First-principles data

Task: estimate the DFT-HSE06 result for substitutional Hf on the S site in freestanding 2H-WS2 monolayer (remark: such sites, shapes and spins missed their lab check).
Answer: total magnetic moment (spin only) in charge state +1 1 μ_B, shortest Hf–S interatomic distance at charge +1 2.64 angstrom, atomic charge of Hf by Bader partitioning, total charge +1 1.45 e, total magnetic moment (spin only) in charge state 0 0.0 μ_B, shortest Hf–W interatomic distance at charge 0 2.71 angstrom and atomic charge of Hf by Bader partitioning, total charge 0 1.38 e

Task: estimate the PBE0-D3(BJ) result for the gas-phase reaction PtF4 → PtF3 + F (remark: not checked against measurements; spin-orbit coupling is treated only roughly).
Answer: ΔH_298K of reaction 287.7 kJ mol⁻¹ and Δ_rS(298 K, 1 bar) 151 J/(mol K)

Task: estimate the transition-state theory on rev-vdW-DF2//r²SCAN+rVV10 result for (cyclopentadienyl)tris(dimethylamido)hafnium adsorbed on a full inhibitor layer of pivalic acid (bound by tBuCOOH → C5H9O2* + ½ H2; 3.8 per nm²), less one molecule per cell, on bare Ru(0001) slab (1.57 nm² supercell, gas pressure 10 Pa) (remark: not checked against measurements; with estimated vibrations).
Answer: base-10 logarithm of the equilibrium fractional coverage of the intact adsorbate at 250 °C, without reactions -10.2

Q: What does PBEsol + Boltzmann transport with a constant mean free path give for Sr3In11 (Immm) (r2SCAN structure, axes a < b < c) (remark: not checked against measurements)?
A: The relative resistivity change in a transverse magnetic field (orbital effect, averaged over three axes, B times mean free path of 100 T nm) is 6.6 %, the relative resistivity change in a transverse magnetic field (orbital effect, averaged over three axes, B times mean free path of 1000 T nm) is 120 %, the longitudinal orbital MR (three-axis average, field × mean free path = 100 T nm) is 3.5 % and the longitudinal orbital MR (three-axis average, field × mean free path = 1000 T nm) is 45 %.

Task: estimate the rev-vdW-DF2 result for o-SiP.
Answer: shortest P-Si interatomic distance 2.276 angstrom and minimum Si-Si distance 2.347 angstrom

Task: estimate the HISS result for H_i near the Al2O3/GaN(0001) interface (N-face (000-1) GaN against Al2O3, interface 2, 0.8 Å into the GaN, neighbours 1 N (charge +1) or 3 Al (charge -1)) (remark: one site in one model; shallow levels aren't counted; its depth differs with its charge).
Answer: equilibrium charge state with E_F = E_VBM of GaN 1 e and thermodynamically stable charge state at E_F = E_CBM in GaN -1 e

Q: What does LC-ωPBE-D3(BJ)/SMD//B3LYP-D4 with no outer waters give for the aqueous conversion of [Y(OH)4(H2O)2]⁻ (distorted octahedral, singlet) to [Y(OH)4]⁻ (tetrahedral, singlet) (any H2O consumed or released counted as liquid water) (remark: not checked against measurements)?
A: The standard free energy change ΔG° at 25 °C is -14.7 kJ mol⁻¹.

Q: What does LAK on r²SCAN geometries give for a Ga atom (bonded to 4 O at 1.81 to 1.86 Å) in amorphous InGaZnO4 generated with a cooling rate of 270 K/ps (quenched, defect-free, sample ID 8) (remark: such values missed their lab check; a learned potential made the glass)?
A: The nuclear quadrupole coupling constant C_Q of ⁷¹Ga is -13.2 MHz.